hybrid DFT (HSE06) run on rhombohedral LaNiAl₄Ge₂(101̄0) slab (R3̄m), 3.6 Å thin film finished: calculated band gap Eg = 0.00 eV
hybrid DFT (HSE06) run on rhombohedral ordered Hf₀.₅Zr₀.₅Cu₃(112̄0) slab (R3̄), 7.4 Å thin film finished: calculated band gap Eg = 0.00 eV
DFT (r2SCAN) run on tetragonal Hf₄RhCu (P4/mmm) finished: calculated band gap Eg = 0.00 eV
DFT (LDA) run on tetragonal Rb₂PdH₂ (I4/mmm) finished: calculated band gap Eg = 1.00 eV
DFT (r2SCAN) run on monoclinic ordered In₀.₇₅Ga₀.₂₅VO₄ (C2) finished: calculated band gap Eg = 1.99 eV
DSH run on WMoSTeSe2 (Cm) finished: calculated band gap Eg = 1.43 eV
DFT (r2SCAN) run on orthorhombic W₅Ag₃(100) slab (Immm), 6.7 Å thin film finished: calculated band gap Eg = 0.00 eV
vdW-DF2 run on tetragonal ytterbium oxide bromide (P4/nmm), 2D form, 3 monolayers (remark: 4f levels left out) finished: calculated band gap Eg = 4.09 eV